Simulation summary

HSE06 run on ordered In0.25Ga0.75As0.25Sb0.75 (Pm) finished: computed HOMO-LUMO gap = 0.061 eV
GAM run on ε-InSe (P-6m2), Ag substituting for In (site 1 of 2), 1 in 16 (remark: doubtful: it includes the strain energy of another functional's geometry) finished: substitution energy = 1.50 eV
r2SCAN run on Ti5Ge3 (Fmmm), neutral Ti vacancy defect (v_Ti) (14-fold site), periodic cell with 32 atoms finished: average displacement of first-nearest-neighbor atoms away from the defect site = -0.003 Å, largest displacement of a host atom = 0.122 Å
HSE12s run on YS, (001) film, about 11 Å thick, with Lu for the outermost Y (remark: doubtful: this k-mesh is coarse for a metal) finished: E_vac − E_F = 2.12 eV
revTPSS run on Al5InP6 (C222), neutral P vacancy defect (v_P) (next to 4 Al), relative to the pure elements, supercell of 24 atoms (remark: doubtful: it includes the strain energy of another functional's geometry) finished: formation enthalpy = 4.18 eV
PBEsol run on PdFeTe2 (P-3m1), (11-20) surface, 8.0 Å film finished: DOS within ~0.2 eV of E_F = 0.898 states/eV per atom, spin polarization near the Fermi level = -16.58 %, highest spin moment of any atom = 1.216 μB
PBEsol run on RhSrO6At (P312) finished: electron band mass = 1.51 mₑ
r2SCAN run on AlGaBa (P-6m2), (11-20) facet, 17.7 Å thin film finished: E_vac − E_F = 3.15 eV
v2-sregTM run on SiBiTe3, freestanding sheet finished: ionisation energy = 5.51 eV
PET-MAD-S 1.6 (machine-learned potential) run on PdLaGeP (P4/nmm), neutral P vacancy defect (v_P), relative to the pure elements, supercell of 32 atoms finished: formation enthalpy = 1.63 eV
PBEsol run on InMn5Ti3 (Imm2) finished: DOS within ~0.4 eV of E_F = 0.962 states/eV per atom
PBEsol+DMFT run on 1T-vanadium disulfide, Al substituting for vanadium (Al_V), substituted fraction x = 1/9 finished: maximum long-time d-shell magnetic moment in the paramagnetic phase = 0.453 μB, largest instantaneous d-shell magnetic moment = 1.846 μB
HSE06 run on orthorhombic lanthanum lutetium oxide finished: computed band gap = 6.38 eV [experiment: optical gap 5.6 eV (perovskite)]
MS1 run on PtTa4 (I4/m), Ni substituting for Pt (Ni_Pt), substituted fraction x = 1/5 finished: DOS within ~0.4 eV of E_F = 0.793 states/eV per atom
r²SCAN+SOC run on Au2InSb (P4/mmm), (110) facet, 5.6 Å thin film (remark: doubtful: it includes the strain energy of another functional's geometry) finished: γ_surf = 0.49 J m⁻²
optB88-vdW run on Tl2HfSe3 (P21/m), sheet, 1 layer finished: ionisation energy = 4.26 eV